LDA run on AuBaMg (space group P-62m) finished: computed E_gap = 0.00 eV
HSE06@PBE run on AuCl3 (space group P21/c), (001) in-plane biaxial strain of +1% finished: computed E_gap = 2.49 eV
MS2 run on ordered Sn2PbS0.5Te2.5 (space group P3m1) (remark: doubtful: the gap is so narrow that the bands may be crossed or inverted) finished: computed E_gap = 0.06 eV
LDA run on CsCl-type AlRh, (001) in-plane biaxial strain of -1.5% finished: computed E_gap = 0.00 eV
vdW-DF2 run on WMo2S2Te4 (space group P3m1), +1% uniaxial strain along [11-20] finished: computed E_gap = 0.00 eV
LDA run on Na2S4SiZn (space group Pc) finished: computed E_gap = 3.10 eV
HSE12 run on Ti2ZrMoS8 (space group P2/m), -2.25% uniaxial strain along [100], other dimensions held finished: computed E_gap = 0.00 eV
PBEsol+DMFT run on CuIO6Sr (space group P-31m) finished: computed E_gap = 0.00 eV